| crystal | system | theory | remark | density of states at the Fermi level in cation plane 7 [per eV per cation] | density of states at the Fermi level in cation plane 8 [per eV per cation] |
|---|---|---|---|---|---|
| a shorted capacitor of polar (Pca21) Hf0.5Zr0.5O2 (001) between Ti-ended TiN(111) electrodes | 8 cation planes thick, ordered alloy, rock-salt TiN strained to fit the film, abrupt single-domain model, polarization counted from cubic fluorite, with Al in place of the metal of the electrode's first plane at its top interface, polarized away from the top interface, planes counted from the interface that the polarization points away from | r²SCAN+rVV10 | not checked against measurements; the film became distorted at an interface | 0.058 | 0.26 |